Calculated properties

Formula, Symmetry, Functional, Volume per atom [A^3/atom]
PtRuMoTa, "Pmmm, #47", r²SCAN, 15.4